At the the study of a defect (r2SCAN, against HSE06's band edges) level, a Mg substitutional on Al (MgAl) in AlGaP2 [#8] shows a defect formation energy for a midgap Fermi level, minimized over the allowed atomic chemical potentials of 0.36 eV.
At the the study of a defect (r2SCAN, against HSE06's band edges) level, a B substitutional on Si (BSi) in InSi8P [#160] shows a defect formation energy for a midgap Fermi level, minimized over the allowed atomic chemical potentials of 1.00 eV.